Simulation summary

formula & symmetry & case & method & computed energy gap [eV] \\
\hline
Mg3BN3 & P4/mmm & +2% biaxial strain in the (001) plane & HSE06 & 1.11 \\
ZrTe$_2$ (zirconium ditelluride) & Pa$\bar{3}$, #205 & - & rev-vdW-DF2 & 0.00 \\
Cd$_2$Zn$_4$S$_2$TeSe$_3$ & Cm, #8 & -1% uniaxial strain along [001] & HSE06 & 1.81 \\
Ca5B3O9F & Cm & +2.25% shear strain between [100] and [010] & vdW-DF & 4.55 \\